With DFT (r2SCAN), we obtain for the (311) face of PbSi$_3$C$_4$ (P$\bar{4}$3m, no. 215) (remark: may be polar) a γ$_{surf}$ of 1.9 J/m2.